First-principles data

Formula  System  Method  Remark  Result
bilayer of WSSe (S-W-Se from the bottom) on MoSSe (S-Mo-Se from the bottom) sliding from AbA BcB to AbA CaC stacking  stacking order: bottom → top, anions: uppercase, in-plane lattices: strained to match  r2SCAN+rVV10  not checked against measurements  lattice constant 3.236 Å; biaxial strain of the MoSSe (S-Mo-Se from the bottom) layer 0.02 %; magnitude of the electrostatic potential step across a lone MoSSe layer on this lattice 0.741 V; biaxial strain of the WSSe (S-W-Se from the bottom) layer -0.02 %; magnitude of the electrostatic potential step across a lone WSSe layer on this lattice 0.716 V; change in the electrostatic potential step (vacuum above minus below) 102.7 mV
HfO2(-111) (monoclinic, hydroxylated, 2.3 terminal OH nm⁻² + 2.3 bridging OH nm⁻²)  surface Hf atom (bonded to 6 O, and to Cl of the adsorbate; 1.8 Å below the adsorbate-free surface's top heavy atom) beside the adsorbed product of the step O-HfCl3* + H2O → O-HfCl2(OH)* + HCl (earlier: HfCl4 binds at O-H and loses Cl as HCl), adsorbed at an areal density of 0.76/nm²  r2SCAN ΔSCF on r2SCAN+rVV10 geometries  its lab check passed, but had no case like this; the product may have lower forms; less sure for a transition metal in a compound  core-level Hf 4f7/2 binding-energy shift (relative to the substrate's own line) 0.20 eV; initial-state part of the Hf 4f7/2 shift (relative to the substrate's own line) 0.17 eV; final-state (screening) part of the Hf 4f7/2 shift (relative to the substrate's own line) 0.03 eV
SiH3I on the Si-terminated C49-TiSi2(021) surface (a < c < b)  -  detailed balance with unit sticking on rev-vdW-DF2  this method missed its lab check on binding energies; some starts fell apart, so it may be short-lived  log10 of the desorption rate constant in s⁻¹ (200 °C) 12.6; log10 of the desorption rate constant in s⁻¹ (300 °C) 13.1; log10 of the desorption rate constant in s⁻¹ (400 °C) 13.5
reaction Cu(P(CH3)3)(acac)* → Cu(CH3C(O)CHC(CH2)O)(P(CH3)3)* + H* on Al-terminated θ-CuAl2(001)  acac: acetylacetonate  harmonic transition-state theory on r2SCAN+rVV10//rev-vdW-DF2  the same calculation in rev-vdW-DF2 missed its lab check on barriers; a reactant or product has no intact minimum  log10 of the reaction probability per collision from the gas (300 °C) 0.0
diamond cubic Si  aluminum-vacancy complex (Al_Si–V_Si), charge 0, spin 1/2, about C2h symmetry, nucleus: Si with 4 Si at 2.36 to 2.39 Å, 4.0 Å from the atom with the most spin, mean of 2 alike  PBEsol on HSE06 geometries  sensitive to the k-mesh  net spin on the atom (in its Voronoi cell) 0.011 electrons
gas-phase reaction ZnH(NiPr2) → ZnH2 + iPrN=CMe2  -  transition-state theory on ωB97M-V//PBE0-D3(BJ)  not checked against measurements  log10 of the high-pressure rate constant in s⁻¹ (200 °C) -4.7; log10 of the high-pressure rate constant in s⁻¹ (300 °C) -1.5; log10 of the high-pressure rate constant in s⁻¹ (400 °C) 0.7
bulk tetragonal (P4mm) BaTiO3  at -0.6% biaxial strain in its (001) plane  r2SCAN+rVV10  not checked against measurements  edge a of its 5-atom cell 3.941 Å; edge b of its 5-atom cell 3.941 Å; edge c of its 5-atom cell 4.094 Å
gaseous Ru(CO)3⁺  cation of: tricarbonylruthenium  ωB97M-V//ωB97X-D3(BJ)  -  ground-state spin multiplicity 2